Crystal & Functional & Shortest bond from adsorbate C to surface Co [Å] & C-C bond length within the adsorbate [Å] & C-N bond length within the adsorbate [Å] & N-H bond length within the adsorbate [Å] \\
\hline
CC(C)NH2 on Co(0001) & rev-vdW-DF2 & 1.87 & 1.44 & 1.36 & 1.02 \\